DFT results

Ba2Au3 [Cmcm]; SG4 (remark: doubtful: it includes the strain energy of another functional's geometry); ΔH<sub>f</sub>: -0.6 eV atom⁻¹
BiAgBaSe<sub>3</sub> [P2<sub>1</sub>/m]; hybrid DFT (HSE06); ΔH<sub>f</sub>: -1.0 eV atom⁻¹